First-principles data

compound & symmetry & case & theory & remark & result \\
\hline
WC-type HfS & - & (11-20) in-plane biaxial strain of -1.2% & BLYP & - & electronic DOS in a window of about ±0.2 eV centered on the Fermi energy 0.077 states/eV per atom; E(ε) − E(0) 3.989 meV atom⁻¹; mean biaxial stress (tension positive) -3.018 GPa \\
AgTi2As3 & P-4m2 & - & GGA-PBEsol & - & formation energy from the elements -0.50 eV per atom \\
PtSSe & R-3m & shear strain of +1.8% between the [1-100] and [0001] directions & rVV10 & without LO-TO splitting & highest optical phonon frequency at Γ 310 cm^-1 \\
ordered AuInSe0.5S1.5 & Cm & - & GGA-PBEsol & - & harmonic mean of the directional hole effective masses 0.874 m0; VRH shear modulus G 8.07 GPa; aggregate Young's modulus Y (VRH) 21.66 GPa; ν_VRH 0.342; longitudinal sound velocity v_l (polycrystalline) 2.289 km/s \\
Zn2Cd4SeTe5 & P3m1 & -3% biaxial strain in the (0001) plane & BEEF-vdW & - & volume 32.4 Å³ per atom \\
Hf8TeSeS2 & Imm2 & - & AM05 & doubtful: it includes the strain energy of another functional's geometry & formation energy from the elements -0.82 eV per atom \\
RbKAuAs & P2_1/m & - & r²SCAN & - & lowest zone-center optical phonon frequency (negative if imaginary) 43.28 cm^-1 \\
Mg2ZnSe2Te & I-4m2 & - & HSE06 & - & theoretical VBM–CBM gap 2.50 eV \\
MgZrN2 & R-3m & at 10 GPa & r²SCAN & without LO-TO splitting & highest optical phonon frequency at Γ 675 cm^-1 \\
CdPt5As & P4/mmm & - & r²SCAN & - & volume 16.4 Å³ per atom \\
La3Zn2Sn2 & Immm & - & GGA-PBEsol & - & theoretical VBM–CBM gap 0.00 eV \\
ordered Hf0.75Ti0.25O2 & C2/m & (001) in-plane biaxial strain of -0.8% & vdW-DF & - & E(ε) − E(0) 1.385 meV atom⁻¹; mean biaxial stress (tension positive) -2.336 GPa \\